{"formula": "MnCoS2", "sg": "P-4m2", "xc": "DFT-LDA", "calculated band gap [eV]": 0.0}